Calculated properties

a free-standing (110) film of 6 cation layers cut from rutile (P42/mnm) GeO2, 2×1 cell, bare, doped with 1 Si for Ge per 36 Å² cell, dopants in the outermost cation layer by r²SCAN on r²SCAN+rVV10 geometries (remark: the same calculation in r2SCAN+rVV10 missed its lab check) → segregation energy from the film's middle (negative if favorable) 0.124 eV per Si